Calculated properties

* ScTi2Al4 (I4/mmm), neutral Al-on-Ti antisite, 28-atom cell, from the pure elements: vdW-DF2 (remark: doubtful: it includes the strain energy of another functional's geometry) defect formation energy 0.4 eV
* silver antimony telluride (P3̄m1), neutral silver vacancy (site 1 of 2), pure-element reservoirs, 36-atom supercell: r2SCAN+SOC (remark: doubtful: it includes the strain energy of another functional's geometry) defect formation energy 0.5 eV
* TaW3Se6Te2 (P-6m2), neutral W vacancy (next to 6 Se), 36-atom cell, from the pure elements: r2SCAN+rVV10 defect formation energy 4.8 eV
* In₄AgAu₁₅ (P4/mmm), neutral indium vacancy (site 2 of 2), pure-element reservoirs, 40-atom supercell: PET-OMat-S (machine-learned potential) defect formation energy 0.6 eV
* Sn₂S₃Te (P1), neutral tellurium vacancy (site 2 of 2), pure-element reservoirs, 24-atom supercell: HSE06+D3(BJ) (remark: doubtful: it includes the strain energy of another functional's geometry) defect formation energy 0.9 eV
* MoZr₃Si₂ (Pmc2₁), neutral zirconium vacancy (site 3 of 3), pure-element reservoirs, 24-atom supercell: LDA (remark: doubtful: it includes the strain energy of another functional's geometry) defect formation energy 3.8 eV
* HfCoP (Pnma), neutral P vacancy, 24-atom cell, from the pure elements: r²SCAN defect formation energy 4.5 eV
* Mg2Cd3HgTe6 (P3m1), neutral Cd vacancy (site 1 of 3), 36-atom cell, from the pure elements: PET-OMAD-S (machine-learned potential) defect formation energy 2.3 eV
* GaSc₃ (Pm3̄m), neutral oxygen interstitial defect, Sc-rich environment, 32 atoms per supercell: SevenNet-0 (machine-learned potential) defect formation energy -5.2 eV
* CdAg₂SiSeTe₃ (Cm), neutral silicon vacancy, pure-element reservoirs, 32-atom supercell: mBEEF (remark: doubtful: it includes the strain energy of another functional's geometry) defect formation energy 2.8 eV
* Cu₁₅Ni (P6̄m2), neutral copper vacancy (site 1 of 5), Cu-rich environment, 48 atoms per supercell: SOGGA11 (remark: doubtful: it includes the strain energy of another functional's geometry) defect formation energy 0.4 eV
* Zn₄Pt₅Zr (P4/mmm), neutral platinum vacancy (site 2 of 3), pure-element reservoirs, 40-atom supercell: GGA-PBEsol defect formation energy 2.4 eV
* Sn₂GaIn₉ (P4/mmm), neutral indium-on-tin antisite, pure-element reservoirs, 24-atom supercell: LDA (remark: doubtful: it includes the strain energy of another functional's geometry) defect formation energy -0.1 eV
* Y4GeBiSe2 (P2/m), neutral C interstitial, 32-atom cell, from the pure elements: GGA-PBEsol defect formation energy 2.1 eV
* Al2S3 (C2/m), neutral Al vacancy (6-fold site), 60-atom cell, Al-rich: r2SCAN+rVV10 defect formation energy 6.4 eV
* Cd₄MgS₃Se₂ (P1), neutral selenium vacancy (next to 3 Cd and 1 Mg), pure-element reservoirs, 30-atom supercell: HSE (remark: doubtful: it includes the strain energy of another functional's geometry) defect formation energy 3.2 eV